Simulation summary

* gaseous Ru(acac)2⁺, quartet, cation of: bis(acetylacetonato)ruthenium: PBE0-D3(BJ)//ωB97X-D3(BJ) (remark: an electronic state is unsure) electronic energy of the S = 1/2 state relative to the S = 3/2 state 0.60 eV
* gaseous NbH3⁻, quartet, anion of: niobium trihydride: PBE0-D3(BJ)//ωB97X-D3(BJ) (remark: the doublet is spin-contaminated, so the true gap may differ much) electronic energy of the S = 1/2 state relative to the S = 3/2 state 0.55 eV
* gaseous WSCl, name: chlorosulfidotungsten: PBE0-D3(BJ)//ωB97X-D3(BJ) (remark: the doublet is spin-contaminated, so the true gap may differ much) electronic energy of the S = 1/2 state relative to the S = 3/2 state 0.56 eV
* gaseous Fe(C2Me2)(CO)3⁺, quartet, cation of: (2-butyne)tricarbonyliron: ωB97M-V//ωB97X-D3(BJ) (remark: a ground state's spin is unsure) electronic energy of the S = 1/2 state relative to the S = 3/2 state 0.28 eV
* gaseous FeCpCl(CO)⁻, quartet, anion of: carbonylchloro(cyclopentadienyl)iron: B2GP-PLYP-D3(BJ)//ωB97X-D3(BJ) (remark: a ground state's spin is unsure; spin-contaminated) electronic energy of the S = 1/2 state relative to the S = 3/2 state 0.03 eV
* gaseous MoO(OMe), name: methoxooxomolybdenum: PBE0-D3(BJ)//ωB97X-D3(BJ) (remark: the doublet is spin-contaminated, so the true gap may differ much) electronic energy of the S = 1/2 state relative to the S = 3/2 state 0.60 eV
* gaseous FeI2(CO)2⁺, quartet, rearranged, cation of: dicarbonyldiiodoiron: B2GP-PLYP-D3(BJ)//ωB97X-D3(BJ) (remark: the doublet is spin-contaminated, so the true gap may differ much) electronic energy of the S = 1/2 state relative to the S = 3/2 state 0.44 eV
* gaseous RuF2⁺, quartet, cation of: ruthenium difluoride: ωB97M-V//ωB97X-D3(BJ) (remark: the doublet is spin-contaminated, so the true gap may differ much) electronic energy of the S = 1/2 state relative to the S = 3/2 state 0.31 eV
* gaseous NiOBr, name: bromooxonickel: r2SCAN-D4//ωB97X-D3(BJ) (remark: the doublet is spin-contaminated, so the true gap may differ much) electronic energy of the S = 1/2 state relative to the S = 3/2 state 0.46 eV
* gaseous IrClBr2⁺, quartet, cation of: dibromochloroiridium: r2SCAN-D4//ωB97X-D3(BJ) (remark: a ground state's spin is unsure) electronic energy of the S = 1/2 state relative to the S = 3/2 state 0.05 eV
* gaseous CoH2Cl⁻, quartet, anion of: chlorodihydridocobalt: r2SCAN-D4//ωB97X-D3(BJ) electronic energy of the S = 1/2 state relative to the S = 3/2 state 0.20 eV
* gaseous WO(OH), name: hydroxooxotungsten: ωB97M-V//ωB97X-D3(BJ) (remark: the doublet is spin-contaminated, so the true gap may differ much) electronic energy of the S = 1/2 state relative to the S = 3/2 state 0.33 eV
* gaseous Co(EtCp)⁺, quartet, cation of: (ethylcyclopentadienyl)cobalt: PBE0-D3(BJ)//ωB97X-D3(BJ) (remark: the doublet is spin-contaminated, so the true gap may differ much) electronic energy of the S = 1/2 state relative to the S = 3/2 state 0.36 eV
* gaseous Mo(NtBu)⁻, quartet, anion of: (tert-butylimido)molybdenum: PBE0-D3(BJ)//ωB97X-D3(BJ) (remark: the doublet is spin-contaminated, so the true gap may differ much) electronic energy of the S = 1/2 state relative to the S = 3/2 state 0.48 eV
* gaseous NbO, name: niobium monoxide: B2GP-PLYP-D3(BJ)//ωB97X-D3(BJ) (remark: the doublet is spin-contaminated, so the true gap may differ much) electronic energy of the S = 1/2 state relative to the S = 3/2 state 0.56 eV
* gaseous Re(OH)3⁻, quartet, anion of: trihydroxorhenium: PBE0-D3(BJ)//ωB97X-D3(BJ) electronic energy of the S = 1/2 state relative to the S = 3/2 state 0.11 eV
* gaseous MnI(CO)2⁻, quartet, anion of: dicarbonyliodomanganese: r2SCAN-D4//ωB97X-D3(BJ) (remark: the doublet is spin-contaminated, so the true gap may differ much) electronic energy of the S = 1/2 state relative to the S = 3/2 state 0.02 eV
* gaseous MoI4⁻, quartet, anion of: molybdenum tetraiodide: PBE0-D3(BJ)//ωB97X-D3(BJ) (remark: the doublet is spin-contaminated, so the true gap may differ much) electronic energy of the S = 1/2 state relative to the S = 3/2 state 0.47 eV
* gaseous Ir(OMe)⁺, quartet, cation of: methoxoiridium: PBE0-D3(BJ)//ωB97X-D3(BJ) (remark: the doublet is spin-contaminated, so the true gap may differ much) electronic energy of the S = 1/2 state relative to the S = 3/2 state 0.28 eV
* gaseous RhClBr2⁻, quartet, anion of: dibromochlororhodium: ωB97M-V//ωB97X-D3(BJ) (remark: a ground state's spin is unsure) electronic energy of the S = 1/2 state relative to the S = 3/2 state 0.04 eV
* gaseous IrS, name: iridium monosulfide: r2SCAN-D4//ωB97X-D3(BJ) (remark: the doublet is spin-contaminated, so the true gap may differ much) electronic energy of the S = 1/2 state relative to the S = 3/2 state 0.47 eV
* gaseous Ni(O)H, name: hydridooxonickel: r2SCAN-D4//ωB97X-D3(BJ) (remark: a ground state's spin is unsure) electronic energy of the S = 1/2 state relative to the S = 3/2 state -0.20 eV
* gaseous TaH⁺, quartet, cation of: tantalum monohydride: PBE0-D3(BJ)//ωB97X-D3(BJ) (remark: the doublet is spin-contaminated, so the true gap may differ much) electronic energy of the S = 1/2 state relative to the S = 3/2 state 0.42 eV
* gaseous VOBr⁻, quartet, anion of: bromooxovanadium: r2SCAN-D4//ωB97X-D3(BJ) (remark: the doublet is spin-contaminated, so the true gap may differ much) electronic energy of the S = 1/2 state relative to the S = 3/2 state 0.59 eV